Task: estimate the DFT-HSE06 result for CsKAuP (Ama2, #40).
Answer: theoretical least direct gap 1.66 eV